Formula  Method  Remark  Reaction enthalpy ΔH_r (298 K) [kJ/mol]
gas-phase ligand exchange MoH2(EtCp)2 + SiH2Cl2 → MoH(EtCp)2Cl + SiH3Cl  r2SCAN-D4//ωB97X-D3(BJ)  not checked against measurements  28.2